First-principles data

According to r2SCAN+rVV10, CuAuAl2Te4 (I-4) has a bulk modulus B_0 of 59 GPa.
At the r2SCAN+U level, Co2O3 (R-3c) shows a bulk modulus B_0 of 276 GPa.
According to r2SCAN meta-GGA, Hf4C2BiSe (P-6m2) has a bulk modulus B_0 of 150 GPa.
At the r2SCAN meta-GGA level, CaLaZn10 (Pmmm) shows a bulk modulus B_0 of 77 GPa.
At the r2SCAN meta-GGA level, CoRuAlGe (F-43m) shows a bulk modulus B_0 of 204 GPa.
At the r2SCAN meta-GGA level, Pd6AgZn (P4/mmm) shows a bulk modulus B_0 of 165 GPa.
At the r2SCAN meta-GGA level, RhGeF6 (P-1) shows a bulk modulus B_0 of 39 GPa.
At the r2SCAN meta-GGA level, Sr3BiO6 (P2_1/c) shows a bulk modulus B_0 of 93 GPa.
According to r2SCAN+rVV10, InSn3Te4 (P4/mmm) has a bulk modulus B_0 of 46 GPa.
According to r2SCAN meta-GGA, CaLaAgAu (F-43m) has a bulk modulus B_0 of 59 GPa.
At the r2SCAN+rVV10 level, V3O2Te4 (C2/m) shows a bulk modulus B_0 of 29 GPa.
When Ag (Fm-3m) is measured, the bulk modulus is 103.6 GPa (single crystal, from (C11+2C12)/3, ultrasonic). At the r2SCAN meta-GGA level, Ag shows a bulk modulus B_0 of 103 GPa.
According to r2SCAN meta-GGA, Rb2NaErF6 (Fm-3m) has a bulk modulus B_0 of 42 GPa.
According to r2SCAN meta-GGA, PuAl4 (Imma) has a bulk modulus B_0 of 78 GPa.
At the r2SCAN meta-GGA level, Rh3In2Ga (Cmmm) shows a bulk modulus B_0 of 181 GPa.
At the r2SCAN meta-GGA level, B2 SmCd shows a bulk modulus B_0 of 56 GPa.